Simulation summary

Task: estimate the PBE0-D3(BJ) on r2SCAN+rVV10 geometries result for the reaction Si-O + HF → Si-F + H-O of one molecule with one Si-O bond in amorphous Si4O5N2 (at one 1.65 Å bond picked for a low product, with the attacked Si bonded to 2 O and 2 N, and the leaving O to 2 Si at an angle of 91° to the bond) (remark: a learned potential made the glass).
Answer: theoretical gamma-point energy gap of the simulation cell before exposure to the molecule 6.07 eV and theoretical Γ-point electronic gap of the cell in the initial state (molecule in place, not yet reacted) 6.20 eV

Task: estimate the PBE0-D3(BJ) on r2SCAN+rVV10 geometries result for the reaction Al-O + HF → Al-F + H-O of one molecule with one Al-O bond in a-Al₂O₃ (one representative bond of length 1.91 Å between the attacked Al (bound to 5 O) and the departing O (bound to 4 Al, at 91°, 92° and 156° to the bond)) (remark: a learned potential made the glass).
Answer: theoretical gamma-point energy gap of the simulation cell before exposure to the molecule 6.40 eV

Task: estimate the PBE0-D3(BJ) on r2SCAN+rVV10 geometries result for the reaction Si-N + H2 → Si-H + H-N of one molecule with one Si-N bond in a-SiCN:H (39 at.% H, Si₃₆N₂₂C₂₈H₅₄) (attack on Si with 2 N and 2 C neighbours at one 1.75 Å bond selected for a low-lying transition state, the departing N having 1 H and 2 Si neighbours at 108° and 115° to the bond) (remark: the glass is a bond-switching model; the attacked bond doesn't fully break).
Answer: theoretical HOMO–LUMO gap of the product cell at Γ 5.44 eV

Task: estimate the PBE0-D3(BJ) on r2SCAN+rVV10 geometries result for the reaction Si-N + H2O → Si-OH + H-N of one molecule with one Si-N bond in amorphous Hf2Si2O5N2 (at one 1.78 Å bond picked for a low transition state and for a low product, with the attacked Si bonded to 3 O and 1 N, and the leaving N to 3 Si at angles of 116° and 120° to the bond) (remark: a learned potential made the glass).
Answer: theoretical gamma-point energy gap of the simulation cell before exposure to the molecule 4.96 eV, theoretical Γ-point electronic gap of the cell in the initial state (molecule in place, not yet reacted) 5.00 eV, theoretical E_g (Γ point, TS) 4.98 eV and theoretical HOMO–LUMO gap of the product cell at Γ 4.93 eV

Task: estimate the PBE0-D3(BJ) on r2SCAN+rVV10 geometries result for the reaction Si-O + H2 → Si-H + H-O of one molecule with one Si-O bond in BPSG with an atomic ratio B:P:Si = 3:2:14 (modeled as Si₂₈B₆P₄O₇₅) (one bond chosen as representative, 1.61 Å long, coordination 4 O at the attacked Si and 2 Si at the leaving O, angle at that O 137°) (remark: the glass is a bond-switching model).
Answer: theoretical gamma-point energy gap of the simulation cell before exposure to the molecule 7.73 eV, theoretical Γ-point electronic gap of the cell in the initial state (molecule in place, not yet reacted) 7.80 eV, theoretical E_g (Γ point, TS) 7.31 eV and theoretical HOMO–LUMO gap of the product cell at Γ 7.78 eV

Task: estimate the PBE0-D3(BJ) on r2SCAN+rVV10 geometries result for the reaction B-C + H2 → B-H + H-C of one molecule with one B-C bond in non-crystalline SiBCN with 8 atom % H (represented by Si₂₈B₂₄N₅₄C₈H₁₀) (at one 1.42 Å bond picked for a low product, with the attacked B bonded to 1 N and 1 C, and the leaving C to 1 B and 2 Si at angles of 117° and 125° to the bond) (remark: the glass is a bond-switching model; this glass's gap and easiest reactions may be those of defects; the attacked bond doesn't fully break).
Answer: theoretical E_g (Γ point, TS) 3.62 eV and theoretical HOMO–LUMO gap of the product cell at Γ 4.53 eV

Task: estimate the PBE0-D3(BJ) on r2SCAN+rVV10 geometries result for the reaction Si-O + HCl → Si-Cl + H-O of one molecule with one Si-O bond in p-OSG (SiCOH) with 2 CH3 per 3 Si (cell composition Si₂₇C₁₈O₄₅H₅₄) (one bond chosen as representative, 1.61 Å long, coordination 4 O at the attacked Si and 2 Si at the leaving O, angle at that O 149°) (remark: the glass is a bond-switching model).
Answer: theoretical gamma-point energy gap of the simulation cell before exposure to the molecule 7.77 eV, theoretical Γ-point electronic gap of the cell in the initial state (molecule in place, not yet reacted) 7.74 eV, theoretical E_g (Γ point, TS) 7.18 eV and theoretical HOMO–LUMO gap of the product cell at Γ 7.55 eV

Q: What does PBE0-D3(BJ) on r2SCAN+rVV10 geometries give for the reaction Zr-O + H2O → Zr-OH + H-O of one molecule with one Zr-O bond in amorphous Zr2Al2O7 (at one 2.06 Å bond picked as typical, with the attacked Zr bonded to 8 O, and the leaving O to 3 Zr at angles of 111° and 121° to the bond) (remark: a learned potential made the glass; the attacked bond doesn't fully break)?
A: The theoretical HOMO–LUMO gap of the product cell at Γ is 5.84 eV.

Q: What does PBE0-D3(BJ) on r2SCAN+rVV10 geometries give for the reaction Si-C + HF → Si-F + H-C of one molecule with one Si-C bond in a-SiCN:H (21 at.% H, Si₄₆N₃₂C₂₆H₂₈) (at a representative 1.88 Å Si–C bond, with the attacked Si coordinated by 4 C, and the leaving C by 1 H and 3 Si at 92°, 113° and 137° to that bond) (remark: the glass is a bond-switching model; this glass's gap and easiest reactions may be those of defects; the highest of 2 saddles)?
A: The theoretical E_g (Γ point, TS) is 4.58 eV.

Task: estimate the PBE0-D3(BJ) on r2SCAN+rVV10 geometries result for the reaction Y-O + H2O → Y-OH + H-O of one molecule with one Y-O bond in a-Y₂Si₂O₇ (for one 2.32 Å bond chosen for a low-energy transition state, attacked Y bonded to 8 O, leaving O bonded to 1 Si and 2 Y at 100° and 163° to that bond) (remark: a learned potential made the glass).
Answer: theoretical gamma-point energy gap of the simulation cell before exposure to the molecule 6.71 eV and theoretical Γ-point electronic gap of the cell in the initial state (molecule in place, not yet reacted) 6.77 eV

Q: What does PBE0-D3(BJ) on r2SCAN+rVV10 geometries give for the reaction Si-C + H2O → Si-OH + H-C of one molecule with one Si-C bond in organosilicate glass (SiCOH) with 25% of the bridging O atoms replaced by CH₂ (Si₃₂C₁₆O₄₈H₃₂ supercell) (a single typical 1.87 Å bond between the attacked Si (bound to 2 O, 2 C) and the leaving C (bound to 2 H, 2 Si, angles to the bond 108°, 108°, 120°)) (remark: the glass is a bond-switching model)?
A: The theoretical gamma-point energy gap of the simulation cell before exposure to the molecule is 7.01 eV, the theoretical Γ-point electronic gap of the cell in the initial state (molecule in place, not yet reacted) is 7.05 eV, the theoretical E_g (Γ point, TS) is 6.94 eV and the theoretical HOMO–LUMO gap of the product cell at Γ is 6.92 eV.

Task: estimate the PBE0-D3(BJ) on r2SCAN+rVV10 geometries result for the reaction Si-O + H2 → Si-H + H-O of one molecule with one Si-O bond in a-Si₂N₂O (attack on Si bonded to 3 O and 1 N, cleaving one typical 1.6 Å bond to O that bridges 2 Si at 145°) (remark: a learned potential made the glass; the attacked bond doesn't fully break).
Answer: theoretical E_g (Γ point, TS) 5.01 eV and theoretical HOMO–LUMO gap of the product cell at Γ 4.98 eV

Task: estimate the PBE0-D3(BJ) on r2SCAN+rVV10 geometries result for the reaction Si-O + H2O → Si-OH + H-O of one molecule with one Si-O bond in a-SiO₂ (one bond chosen as representative, 1.63 Å long, coordination 4 O at the attacked Si and 2 Si at the leaving O, angle at that O 126°) (remark: a learned potential made the glass).
Answer: theoretical gamma-point energy gap of the simulation cell before exposure to the molecule 8.25 eV, theoretical Γ-point electronic gap of the cell in the initial state (molecule in place, not yet reacted) 7.63 eV, theoretical E_g (Γ point, TS) 7.65 eV and theoretical HOMO–LUMO gap of the product cell at Γ 8.13 eV

Task: estimate the PBE0-D3(BJ) on r2SCAN+rVV10 geometries result for the reaction Si-O + NH3 → Si-NH2 + H-O of one molecule with one Si-O bond in OSG network (SiCOH) of composition Si₃₀C₁₀O₅₅H₃₀ with a third as many CH3 groups as silicon atoms (for cleavage of one 1.62 Å bond selected for a low transition-state energy, where the attacked Si has 4 O neighbors and the departing O has 2 Si neighbors, with an Si–O–Si angle of 122°) (remark: the glass is a bond-switching model; the starting state may be no true minimum).
Answer: theoretical Γ-point electronic gap of the cell in the initial state (molecule in place, not yet reacted) 6.79 eV

Q: What does PBE0-D3(BJ) on r2SCAN+rVV10 geometries give for the reaction Si-H + HCl → Si-Cl + H2 of one molecule with one Si-H bond in amorphous SiC:H with a hydrogen content of 42 at.% (simulation cell Si₄₀C₄₄H₆₀) (at one 1.49 Å Si–H bond selected for a low transition-state energy, attacked Si coordinated by 1 H and 3 C, leaving H by 1 Si) (remark: the glass is a bond-switching model)?
A: The theoretical gamma-point energy gap of the simulation cell before exposure to the molecule is 4.32 eV, the theoretical Γ-point electronic gap of the cell in the initial state (molecule in place, not yet reacted) is 4.33 eV, the theoretical E_g (Γ point, TS) is 4.17 eV and the theoretical HOMO–LUMO gap of the product cell at Γ is 4.31 eV.

Task: estimate the r2SCAN+rVV10 result for the reaction Hf-O + HF → Hf-F + H-O of one molecule with one Hf-O bond in a-HfO₂ (attack on the Hf of an HfO6 unit at one 2.08 Å bond chosen for a low saddle point, leaving O shared by 3 Hf at 106° and 147° to that bond) (remark: a learned potential made the glass; the molecule falls apart with no barrier; the attacked bond doesn't fully break).
Answer: theoretical HOMO–LUMO gap of the product cell at Γ 4.59 eV